LAK gives platinum(II) fluoride (P42/mnm, #136) (remark: doubtful: a missing or small moment may come from starting with too little spin, or none) a mean density of states in a window of roughly ±0.2 eV centred on E_F of 0.765 states/eV per atom.

PBEsol predicts that LuSbO4 (P21/c) has a mean atomic volume of 12.1 Å³/atom.

SevenNet-0 (machine-learned potential) predicts that BiVCl6 (R-3, #148) (+2% uniaxial strain along [0001], other dimensions held) has a total energy per atom referenced to zero strain of 1.134 meV atom⁻¹ and a uniaxial stress σ (positive in tension) of 0.632 GPa.

rVV10 gives CH6N3O4Re (P-1, #2) (at 2 GPa) a median of the optical transition energies of 7.228 eV.

PBEsol+SOC predicts that MoAl2SbO8 (Cmmm, #65) (remark: not the ground state) has a maximum local spin moment of 0.836 μB and a maximum absolute site-resolved orbital moment m_orb of 0.033 μB.

HSE06+BSE predicts that Si (P42/mnm) has a median of the optical transition energies of 4.167 eV.

SCAN+rVV10 predicts that Au5Zn4Al (P4/mmm, #123) (remark: doubtful: it includes the strain energy of another functional's geometry) has a formation enthalpy of -0.31 eV per atom.

PBEsol gives MnSb4Se7 (C2/m, #12) (spins up-up-down) (remark: doubtful) an E − E(FM start) of -10.71 meV per Mn atom.